Within RPBE//r2SCAN+rVV10, a neutral Se atom on P's site in H-covered InP(001)-2×2 (one H on each dimer, 1.39 nm² cell) (remark: r2SCAN+rVV10 missed its lab check) is found to have a segregation energy, atomic layer 9 → atomic layer 3 (negative values favor segregation) of -0.21 eV, a segregation energy E(atomic layer 5) − E(atomic layer 9) of -0.14 eV and a segregation energy from the ninth to the seventh atomic layer (negative if favourable) of -0.08 eV.